DFT results

compound & symmetry & system & method & computed band gap [eV] \\
\hline
GaAl$_{2}$PAs$_{2}$ & #119 & -2% uniaxial strain parallel to [001] & HSE06 & 2.0 \\
NiCu & Pmmn & - & HSE06 & 0.0 \\
half-Heusler NbIrSn & - & +1.6% biaxial strain parallel to (001), zero out-of-plane strain & DD-r²SCANH & 1.0 \\
OsHBr$_{6}$ & #12 & P = 2 GPa & B1WC & 1.2 \\
Nb2W3C2N3 & P-6m2 & - & HSE06 & 0.0 \\
LiLaNBr & #160 & - & HSE06 & 3.2 \\
rhombohedral potassium metaniobate & - & -1.5% uniaxial strain parallel to [1$\bar{1}$00] & HSEsol & 3.4 \\
Y$_{3}$Cd$_{2}$Ag & #123 & - & PBEsol & 0.0 \\
HfZr2SiC4 & P3m1 & +1.5% biaxial strain in the (11-20) plane, other dimensions held & HSE06 & 1.4 \\
Pb2O3 & R-3 & - & HSE06 & 2.0 \\
HfCaNa$_{2}$Te$_{4}$ & No. 10 & at 2 GPa & HSE06 & 0.8 \\
La$_{2}$SeO$_{5}$ & #39 & P = 2 GPa & TPSSh & 4.4 \\